Task: estimate the r²SCAN result for CsBaSrO6I (R3, No. 146).
Answer: mean electron mass 0.60 m_e

Q: What does PBEsol give for Ba2ZrGeO6 (P4/mmm, No. 123)?
A: The mean electron mass is 0.31 m_e.

Task: estimate the optPBE-vdW result for MgHg2Zn3S6 (P3m1).
Answer: mean electron mass 0.12 m_e

Task: estimate the PBEsol+D3 result for LiZnSO4F (C2/c, No. 15) (remark: doubtful: it relaxed to a cell whose proportions differ from the given one's by over 8%).
Answer: mean electron mass 0.52 m_e

Task: estimate the r²SCAN result for LuWN3 (P21/m, No. 11).
Answer: mean electron mass 0.45 m_e

Q: What does HSE06 give for MgBe2ZnSe4 (P-42m)?
A: The mean electron mass is 0.23 m_e.

Task: estimate the HSE06 result for Cd2AlNO2 (Cmc21, No. 36).
Answer: mean electron mass 0.27 m_e

Task: estimate the HSE06 result for Cs2KAu3Br6 (C2/m, No. 12).
Answer: mean electron mass 0.56 m_e

Q: What does rev-vdW-DF2 give for Ti4Pt4Pb3Si (Amm2, No. 38) (remark: doubtful)?
A: The mean electron mass is 1.20 m_e.

Task: estimate the HSE06 result for Ti2N2S (I4/mmm, No. 139) (remark: doubtful).
Answer: mean electron mass 0.29 m_e

Q: What does PBEsol give for TiPd2O6 (P-31m)?
A: The mean electron mass is 0.64 m_e.

Task: estimate the r²SCAN result for La2Sc3In2N7 (R3m, No. 160).
Answer: mean electron mass 0.49 m_e